PBEsol predicts that Fe3Lu2Ru (No. 194) has a shear modulus of 54 GPa and a Young's modulus of 145 GPa. r2SCAN gives lithium aluminum hydride (LiAlH4) (No. 18) a shear modulus of 28 GPa and a Young's modulus of 69 GPa. r2SCAN predicts that FeCo2 (I4/mmm) has a shear modulus of 120 GPa and a Young's modulus of 300 GPa. r2SCAN gives L12 Fe3Ga a shear modulus of 62 GPa and a Young's modulus of 166 GPa. PBEsol predicts that OsTeTm2 (No. 194) has a shear modulus of 34.1 GPa and a Young's modulus of 90 GPa. r2SCAN gives S3ScTm (No. 161) a shear modulus of 35 GPa and a Young's modulus of 92 GPa. r2SCAN gives BCN (P2/m) a shear modulus of 442 GPa and a Young's modulus of 967 GPa. PBEsol predicts that Mn6GaGe (I-4m2) has a shear modulus of 69 GPa and a Young's modulus of 182 GPa. r2SCAN gives ordered Rb0.5Li0.5Cl (No. 152) a shear modulus of 7 GPa and a Young's modulus of 18 GPa. r²SCAN+rVV10 predicts that BaTi(BO3)2 (P63/m) has a shear modulus of 30 GPa and a Young's modulus of 83 GPa. r2SCAN gives Co4HfSi2Zr (No. 187) a shear modulus of 89 GPa and a Young's modulus of 226 GPa. r2SCAN predicts that mullite-type Bi2Fe4O9 has a shear modulus of 45 GPa and a Young's modulus of 115 GPa.